r2SCAN run on Al2 Mn1 W1 (#99) finished: mean Bader basin volume (W) = 21.1 Å³, mean Bader basin volume (Mn) = 15.7 Å³, mean Bader basin volume (Al) = 8.8 Å³
r2SCAN run on Ag1 B2 Hf1 O6 (#15) finished: mean Bader basin volume (Ag) = 16.1 Å³, mean Bader basin volume (Hf) = 9.7 Å³, mean Bader basin volume (B) = 1.6 Å³, mean Bader basin volume (O) = 13.4 Å³